Calculated properties

cubic boron monophosphide, Cu substituting for B, net charge -2 e | DFT-PBEsol (remark: from a small supercell, whose images affect the defect strongly) | isotropic on-site force constant of Cu 16.1 eV/Å²